A full inhibitor layer of pyrrole (bound by pyrrole → C4H4N* + ½ H2) on bare (111) face of copper (A = 1.48 nm², θ = 4.0 molecules nm⁻²) was studied in optB88-vdW//r2SCAN+rVV10 (remark: r2SCAN+rVV10 missed its lab check on layers' densities and losses; the full layer is unfavourable at 200 °C and 100 Pa), where its total reaction energy of the layer divided by its number of molecules equals -0.16 eV and its ΔE for re-adding the most weakly bound molecule to the layer equals -0.10 eV. Within r2SCAN meta-GGA, Cu0.75Ni0.25 (fcc, random solid solution) (remark: this method probably overstates the magnetism) is found to have a unit cell parameter a of 3.544 angstrom, a ⟨d(Cu-Cu)⟩ of 2.512 angstrom, a Cu-Ni bond length (average) of 2.501 angstrom and a ⟨d(Ni-Ni)⟩ of 2.480 angstrom. A surface Ru atom (bonded to 6 Al and 4 Ru, and to 2 I and Ti of the adsorbate; 0.4 Å above the adsorbate-free surface's top heavy atom) beside intact adsorbed TiI4 on clean RuAl(110) (areal coverage of 1.00 per square nanometer) was studied in r2SCAN+rVV10 (remark: partly dissociated, with a bond stretched by over 18%; at best metastable, as a reacted form is lower), where its d(Ru–Ti_ads) equals 3.01 angstrom. The N(O) defect in corundum (Al2O3) (q = -1, w/o free-carrier scattering, directional avg.) was studied in r2SCAN + T-matrix and Boltzmann transport (remark: this method missed its lab check on dopants that give free carriers; the defect's scattering is probably a little low), where its lattice thermal conductivity (LTC) with 1 × 10^17 defects/cm^3 at T = 300 K equals 39.5 W/(m K), its lattice thermal conductivity (LTC) with 1 × 10^18 defects/cm^3 at T = 300 K equals 39.5 W/(m K), its 300 K lattice thermal conductivity at a defect density of 1E19 cm-3 equals 39.4 W/(m K), its phononic thermal conductivity at 300 K with 1 × 10²⁰ defects per cubic centimeter equals 38.1 W/(m K) and its lattice thermal conductivity (LTC) with 1 × 10^21 defects/cm^3 at T = 300 K equals 31.8 W/(m K). Within optB88-vdW//rev-vdW-DF2, the reaction 10/13 Al3Ta(s) + Ta(CH3)3Cl2(g) → 0.4103 Al4C3(s) + 23/13 TaC(s) + 1/3 [AlCl3]2(g) + 9/2 H2(g) (remark: this method missed its lab check, putting depositions too far uphill) is found to have a ZPE-uncorrected reaction energy (electronic energies only) of -2.36 eV, a ΔG_rxn (200 °C, each gas at 1 bar) of -4.95 eV, a ΔG_rxn (300 °C, each gas at 1 bar) of -5.32 eV and a ΔG_rxn (400 °C, each gas at 1 bar) of -5.69 eV. Within ωB97M-V//PBE0-D3(BJ), the gas-phase reaction Pt(CH3)2(cod) → Pt(CH3)(cod) + CH3 (cod: 1,5-cyclooctadiene) (remark: not checked against measurements) is found to have an enthalpy change for the reaction at 298 K of 298.6 kJ/mol. Within r2SCAN meta-GGA, an O atom (bonded to 1 In, 1 Ga and 1 Zn; 3.87 Å from the defect) at an O vacancy holding one H (charge -1; as H on metal; the missing O was bonded to 3 Ga; nearest metals Ga at 1.4 Å, Zn at 2.0 Å, Ga at 2.3 Å, Zn at 3.0 Å and Ga at 3.2 Å) in a-InGaZnO (In:Ga:Zn = 1:2:1) (remark: such values missed their lab check; a learned potential made the glass; metals trap two of the electrons, and in HSE06 such forms are almost never as stable as charge +1) is found to have an oxygen-17 quadrupolar coupling C_Q of 6.03 MHz and an asymmetry ηQ of the quadrupole coupling tensor of 0.04. Within r2SCAN+rVV10, the tetragonal (P42/nmc) phase of ZrO2 doped with Zn on 3.12% of cation sites, with 1.56% of the O sites vacant for charge compensation (in-plane lattice fixed to the polar phase's (111) plane at +2% biaxial strain, most stable orientation of this phase, one Zr31ZnO63 special quasirandom structure) (remark: not checked against measurements; the tetragonal cell is distorted, and is tetragonal only on average) is found to have a shortest axis of the pseudocubic unit cell of 5.107 angstrom, a middle pseudocubic lattice parameter of 5.121 angstrom and a longest pseudocubic lattice constant of 5.240 angstrom. The reaction SiH4(g) → SiH3* + H* (dissociative adsorption) at the two atoms of one dimer (bare Si and bare Si) on clean Si(001) 2×1 surface, four-dimer cell (surface supercell of 1.18 nm²) was studied in transition-state theory on RPBE//r2SCAN+rVV10 (remark: r2SCAN+rVV10 missed its lab check on barriers), where its base-10 logarithm of the per-site rate (s⁻¹, per free site) of barrier crossing from the gas at 1 Torr and 400 °C equals 0.2, its base-10 logarithm of the per-site rate (s⁻¹, per free site) of barrier crossing from the gas at 1 Torr and 600 °C equals 0.9, its base-10 logarithm of the per-site rate (s⁻¹, per free site) of barrier crossing from the gas at 1 Torr and 800 °C equals 1.3 and its base-10 logarithm of the per-site rate (s⁻¹, per free site) of barrier crossing from the gas at 1 Torr and 1000 °C equals 1.7. Within ωB97M-V//ωB97X-D3(BJ), the gas-phase dissociative electron attachment e⁻ + Ga(OSiH3) → Ga + SiH3O⁻ (remark: not checked against measurements) is found to have a thermodynamic energy threshold E_thr at 0 K of 1.82 eV. Within HSE06 on r2SCAN geometries, ZnO (P63mc) with Ge on 2.08% of the Zn sites (8.8×10²⁰ cm⁻³) (periodic array of neutral dopants, at the undoped r2SCAN lattice, no spin-orbit coupling) (remark: this method missed its lab check) is found to have an electron optical effective mass of 0.479 m0 and a Drude plasma frequency of 2.25 eV. Within r2SCAN meta-GGA, a Zn atom (bonded to 4 O; 3.29 Å from the defect) at interstitial H (charge -1; as H on metal; nearest metals Ga at 1.6 Å, In at 2.9 Å, Zn at 2.9 Å, In at 3.1 Å and Zn at 3.1 Å) in a-InGaZnO4 (low density, 4.75 g/cc) (remark: such values missed their lab check; a learned potential made the glass; the structure isn't a minimum in HSE06; usually not the lowest form at this charge; includes a lasting rearrangement of the glass) is found to have a ⁶⁷Zn quadrupole coupling C_Q (eQV_zz/h) of 27.2 MHz and an asymmetry ηQ of the quadrupole coupling tensor of 0.39. Within RPBE, Mn-for-Al substitution at the Σ5 (310)[001] symmetric tilt grain boundary in NiAl of CsCl type (areal solute density 1/0.78 nm⁻²) (remark: not checked against measurements) is found to have a segregation energy at the most stable site, relative to a substitutional site in bulk NiAl (negative = favorable segregation) of -0.07 eV. V3B4 (Immm) (r2SCAN-optimized geometry with lattice parameters a < b < c) was studied in LAK + Boltzmann transport with a constant mean free path (remark: the same calculation in r2SCAN missed its lab check), where its Hall carrier concentration nH at 295 K (from the magnitude of the mean RH) equals 4.40 ×10²² cm⁻³ and its Hall mobility at 295 K normalized to a 1 nm mean free path equals 1.50 cm² V⁻¹ s⁻¹. Within binary-encounter-Bethe (BEB) theory on Hartree-Fock orbitals with an ωB97M-V threshold, gaseous Se(SH) (name: (sulfanyl)selenium) (remark: not checked against measurements) is found to have an electron collisional ionisation rate coefficient in a Maxwellian plasma with kT_e = 2 eV of 3.9e-16 m³/s, an electron collisional ionisation rate coefficient in a Maxwellian plasma with kT_e = 3 eV of 2.8e-15 m³/s, an electron collisional ionisation rate coefficient in a Maxwellian plasma with kT_e = 5 eV of 1.6e-14 m³/s and an electron collisional ionisation rate coefficient in a Maxwellian plasma with kT_e = 10 eV of 6.9e-14 m³/s. The S(i) defect in monoclinic HfO2 (most stable configuration on the diffusion path) was studied in r2SCAN meta-GGA (remark: a rival form or path lies close; not checked against measurements), where its relaxation volume ΔV_rel of the +2 charge state, Fermi energy at the valence band edge equals 9.8 Å³ and its relaxation volume of the defect with charge +2, electron chemical potential at the CBM equals 11.6 Å³. An O atom (bonded to 2 In and 1 Ga; 3.09 Å from the defect) at an O vacancy holding one H (charge -1; as H on metal; the missing O was bonded to 1 In and 2 Ga; nearest metals Zn at 1.7 Å, In at 1.8 Å, In at 2.3 Å, In at 2.4 Å and Ga at 3.5 Å) in a-InGaZnO (In:Ga:Zn = 4:1:1) was studied in r2SCAN meta-GGA (remark: such values missed their lab check; a learned potential made the glass; metals trap two of the electrons, and in HSE06 such forms are almost never as stable as charge +1), where its oxygen-17 quadrupolar coupling C_Q equals 3.75 MHz and its asymmetry ηQ of the quadrupole coupling tensor equals 0.81. Within PBEsol ΔSCF on r2SCAN+rVV10 geometries, a C atom (in C4H8O; bonded to 2 H and 2 C; one of 2 alike) of reacted butanal (inserted into a surface Si-O bond) on dried a-SiO2 slab with a free OH coverage of 1.4 nm⁻² and strained Si exposed at the surface (areal coverage of 0.69 per square nanometer) (remark: its lab check passed, but had no case like this; one small patch, and a learned potential made the glass; the surface is metastable, as it has a lower form; other products may be lower) is found to have a C 1s BE (vs. E_vac of the adsorbate-free surface, one-point calibration to experiment) of 290.32 eV. BCl3 on bare beta-Si3N4(0001) (coverage 0.67 per nm², reacted: split into BCl2 (on N and Si) and Cl (on Si), 1 B-Cl bond opened) was studied in ωB97M-V//r2SCAN+rVV10 (remark: not checked against measurements; the surface is metastable, as it has a lower form; other products may be lower), where its adsorption energy with surface reaction, referenced to the gas-phase molecule (exothermic negative) equals -4.51 eV. Within r2SCAN+rVV10//rev-vdW-DF2, the elementary step MoF6* → MoF5* + F* on H-covered Mo(110) with 10.7 preadsorbed H atoms per nm² (A = 1.12 nm²) (remark: the same calculation in rev-vdW-DF2 missed its lab check on clean surfaces' barriers; the barrier may be too low, as DFT didn't follow the whole path; no saddle was found on the path) is found to have an Ea,app along the proposed path (gas-phase reactant as reference) of -2.74 eV. Within one-shot HSE06 on r2SCAN+rVV10 orbitals and geometries, a free-standing (011) film of 5 cation layers cut from polar orthorhombic (Pca21) ZrO2 (polar axis c, bare) (remark: not checked against measurements; it may have no barrier to the lower form; only metastable; the k-mesh can miss a band edge) is found to have a depth of the bulk conduction band minimum below the vacuum level of the positive polar face of 0.68 eV and a χ (bulk CBM, P⁻ surface) of 2.00 eV. Within RPBE on rescaled r2SCAN geometries, a freestanding 0.23-nm-thick (110)-oriented thin film of WSi2 (I4/mmm) (1 monolayer) (remark: not checked against measurements) is found to have a formation energy per atom relative to the parent bulk crystal at 0 K of 1.641 eV/atom and a surface excess energy based on nominal area at 0 K of 2.18 J m⁻². Within HSE06 hybrid DFT, HfO2:Sr (Pca2₁, 6.25% cation-site substitution, 3.12% of O sites vacant for charge balance) (at zero stress, single quasirandom Hf30Sr2O62 supercell without domain walls, tensor axes: 1 long axis, 3 along P (P = 0 in fluorite)) (remark: not checked against measurements) is found to have an elastic tensor component C11 of 338 GPa, an elastic tensor component C22 of 365 GPa, an elastic tensor component C33 of 373 GPa, an elastic tensor component C23 of 118 GPa, an elastic tensor component C13 of 101 GPa and an elastic tensor component C12 of 128 GPa. ScNiP (Pnma) (r2SCAN-relaxed structure, b < a < c) was studied in LAK (remark: its Fermi surface is small, so slight doping could change this greatly), where its a-axis ρ₀λ figure of merit in the constant-mean-free-path approximation equals 481 ×10⁻¹⁶ Ω m², its resistivity–mean free path product for transport along b, constant-λ approximation equals 177 ×10⁻¹⁶ Ω m², its ρλ along the c axis at constant λ equals 388 ×10⁻¹⁶ Ω m² and its resistivity × mean free path (constant MFP, based on direction-averaged conductivity) equals 291 ×10⁻¹⁶ Ω m².